Simulation summary

Mg4Bi3SbO14 (C2/m) was studied in DFT-r2SCAN, where its mass density equals 6.594 g/cm3, its mean nearest-neighbor separation equals 2.062 Å, its cell length a equals 12.37 Å, its b equals 7.407 Å, its c equals 7.094 Å and its β (conventional cell) equals 124.0 °.

Ga4AlN2As3 (Imm2) was studied in DFT-r2SCAN, where its mass density equals 5.360 g/cm3, its mean nearest-neighbor separation equals 2.214 Å, its cell length a equals 3.699 Å, its b equals 3.725 Å, its c equals 25.12 Å and its average N-site bond length (4 nearest neighbors) equals 2.060 Å.